According to r2SCAN+rVV10, Pd(Sb) in stibnite Sb₂S₃ (Wyckoff 4c, CN = 5 (S), d_avg = 2.70 Å) has a Bader charge of the Pd atom in charge state +1 of 0.58 e, a Bader charge of the Pd atom in charge state 0 of 0.54 e, a Bader charge of the Pd atom in charge state -1 of 0.43 e and a Bader charge of the Pd atom in charge state -3 of 0.00 e.